{"formula": "C8H14CuN4O6", "sg": "P21", "xc": "r2SCAN+rVV10", "saturation magnetization [T]": 0.042}
{"formula": "KYPuCl₆", "sg": "P-31c", "xc": "r2SCAN+rVV10", "saturation magnetization [T]": 0.25}
{"formula": "Co₁₄NiPd", "sg": "Amm2", "xc": "r2SCAN", "saturation magnetization [T]": 1.74, "spin polarization at EF [%]": -70}
{"formula": "Ba₄Ga₃Sn", "sg": "Pmm2", "xc": "r2SCAN", "saturation magnetization [T]": 0.061, "spin polarization at EF [%]": -7}